Crystal  Theory  Electron barrier from the first layer into the second [eV]  Hole barrier from the first layer into the second [eV]  Calculated first layer's gap [eV]  Calculated second layer's gap [eV]
Ge₁₋ₓSnₓ (x = 0.09375)–Si₁₋ₓSnₓ (x = 0.03125) heterointerface, pseudomorphic on Si₀.₇₁₈₇₅Ge₀.₂₈₁₂₅(001)  HSE06 + spin-orbit coupling  -0.435  1.07  0.329  0.963
InₓGa₁₋ₓAs (x = 0.875)–Al₀.₂₅Ga₀.₇₅P₀.₀₆₂₅Sb₀.₉₃₇₅ heterointerface, pseudomorphic on InP(001)  HSE06 + spin-orbit coupling  1.07  -0.567  0.369  0.873
Al0.1875Ga0.8125As/In0.1875Al0.8125P on GaAs(001)  HSE06 + spin-orbit coupling  -0.260  0.765  1.53  2.04
In₀.₃₁₂₅Ga₀.₆₈₇₅As₀.₈₁₂₅Sb₀.₁₈₇₅–AlAs₁₋ₓSbₓ (x = 0.4375) heterointerface, pseudomorphic on InP(001)  HSE06 + spin-orbit coupling  0.731  0.308  0.513  1.55